Calculated properties

InAu7O4 [C2/m] was studied in PBE (remark: doubtful: the gap is so narrow that the bands may be inverted), where its hole effective mass (harmonic mean over directions) equals 1.064 m0.
Within PBEsol+U, SnTiSr<sub>2</sub>O<sub>6</sub> [No. 123] (remark: doubtful) is found to have a hole effective mass (harmonic mean over directions) of 1.072 m0.
hexagonal La2O3 [P-3m1] (+2% uniaxial strain along [0001], other dimensions held) was studied in PBE+D3(BJ) (remark: doubtful), where its hole effective mass (harmonic mean over directions) equals 2.101 m0.
Within LDA, ZnMgO<sub>2</sub> [No. 123] is found to have a hole effective mass (harmonic mean over directions) of 0.733 m0.